Computed values

RPBE//r²SCAN+rVV10 predicts that Mo(C6H6)2 adsorbed on bare TiSi2(001) in the C54 phase (1.57 nm² supercell) (remark: not checked against measurements; a lower, reacted state exists; a structure isn't fully relaxed; the slab has a lower form) has a ΔE_ads for the molecularly adsorbed state (negative = stable) of 0.23 eV.